DFT results

Crystal & Space group & System & Theory & Remark & S (600 K, doping 1e+18 cm⁻³) [μV K⁻¹] & S (600 K, doping 1e+19 cm⁻³) [μV K⁻¹] & S (600 K, doping 1e+20 cm⁻³) [μV K⁻¹] & S (600 K, doping 1e+21 cm⁻³) [μV K⁻¹] \\
\hline
La$_{2}$HfN$_{2}$Se$_{2}$ & No. 139 & n-type carriers & HSE06 with spin–orbit coupling & - & -546 & -348 & -159 & -55 \\
BiTaO$_{4}$ (bismuth orthotantalate) & No. 88 & p-type carriers & r²SCAN with spin–orbit coupling & - & 751 & 552 & 354 & 163 \\
AgBi$_{2}$S$_{3}$Cl & No. 11 & n-type carriers & r²SCAN with spin–orbit coupling & The undoped crystal's own electrons and holes change the coefficient by 10 μV/K or more up to 10¹⁹ per cm³ at 900 K, and the second set's often at heavier doping and lower temperature too. Those values hang on the gap, and on giving electrons and holes the same relaxation time. r2SCAN usually makes a gap too narrow. HSE06 gives these bands a gap of 1.16 eV & -524 & -338 & -172 & -57 \\
TeOF$_{2}$ & No. 4 & p-type carriers & HSE06 with spin–orbit coupling & - & 704 & 506 & 310 & 130 \\